Compound, Space group, measured, Functional, Remark, Result
rhombohedral intermetallic W3Ru2, R-3m, W3Ru2 (P42/mnm): density 16.8 g/cm³ (approximate), DFT-r2SCAN, -, D_calc 16.47 g/cm3; average nearest-neighbour interatomic distance 2.675 Å; lattice constant a 2.766 Å; c-axis length 34.40 Å; average W-site bond length (12 nearest neighbors) 2.802 Å
cubic intermetallic Mn2CoPb, F-43m, -, DFT (LDA), doubtful: it includes the strain energy of another functional's geometry, E_f 0.67 eV per atom
tetragonal barium zirconium oxide Ba4Zr3O10, I4/mmm, -, rigid-ion Morse (force field), -, arithmetic mean of the Voigt and Reuss shear moduli 73.86 GPa; VRH Young's modulus 188.8 GPa; elastic stiffness coefficient c11 324.0 GPa; elastic stiffness coefficient c12 68.05 GPa; elastic stiffness coefficient c13 60.60 GPa; elastic stiffness coefficient c33 258.8 GPa
C6H14AgN4O12, P-1, -, vdW-DF-C09, doubtful: it includes the strain energy of another functional's geometry, E_f -0.85 eV per atom